DFT results

Crystal & Space group & System & Method & Result \\
\hline
hexagonal Nb5C6 & P63/mcm, #193 & +3.6% [11-20]/[0001] shear strain & r2SCAN & average DOS within approximately ±0.4 eV of the Fermi level 0.314 states/eV per atom; strain energy 6.336 meV/atom; σ_shear 4.662 GPa \\
tetragonal IrRhNiAl3 & P4mm, #99 & - & PET-OMat-S (machine-learned potential) & lowest zone-centre optic mode frequency (negative when imaginary) 99.30 cm-1 \\
tetragonal BaAu2PAs & I4mm, #107 & - & LDA & cell volume per atom 21.1 Å3/atom \\
monoclinic Cs2BiPO4 & C2, #5 & - & r2SCAN & calculated band gap 2.16 eV \\
monoclinic Ge2Bi2Se5 & Cm, #8 & - & PET-MAD-S 1.6 (machine-learned potential) & lowest zone-centre optic mode frequency (negative when imaginary) -94.83 cm-1 \\
Ga3TeSe2 & Cm & -1.2% biaxial strain in the (001) plane & PBE+D3(BJ) & hole effective mass (harmonic mean over directions) 0.168 m0; strain energy 1.903 meV/atom; avg. in-plane stress (+ = tension) -0.859 GPa \\
WMoSe2Te2 & P3m1 & - & PBE+rVV10L & calculated smallest direct gap 1.140 eV \\
monoclinic Ga2B3N3As2 & Cm, #8 & under an applied pressure of 2 GPa & PBE & cell volume per atom 11.1 Å3/atom \\